When the (10-11) surface of Zr3Os3GeP2 in P-62m is calculated with r2SCAN, the surface energy is 2.15 J/m2.
When Hf₁₅N₁₆ in Im3̄m is calculated with r2SCAN, the shear modulus is 173 GPa and the Young's modulus is 427 GPa.
We ran r2SCAN on MgB₂Se₄ in I4̄ (remark: no self-trapped carrier was found) and found that its hole self-trapping energy is 0.00 eV.
When WRe₃ON₇H₄ in Pmc2₁ is calculated with r²SCAN+rVV10, the net moment is 0.00 μB/atom.
When AsTe₃ in P3̄ is calculated with r²SCAN+rVV10, the net moment is 0.00 μB/atom.
We ran HSE06 on Sr₃Cu₂Mo₄O₁₆ in P1̄ and found that its calculated least direct gap is 2.64 eV, its density is 4.70 g/cm³ and its energy above competing phases is 34 meV/atom.
When copper(III) oxide in R3̄c is calculated with HSE06, the largest atomic moment is 1.05 μB, the magnetisation is 0.00 T and the lead of parallel spins over the best other order is -52 meV per magnetic atom.
When the (010) facet of TaWB₂ in Pmc2₁ is calculated with r2SCAN, the work function is 4.21 eV.